[r2SCAN+U] monoclinic NiPt2F8 (C2/m): incompressibility = 63 GPa
[r2SCAN meta-GGA] orthorhombic Mg2Pd2Ga (Immm): incompressibility = 93 GPa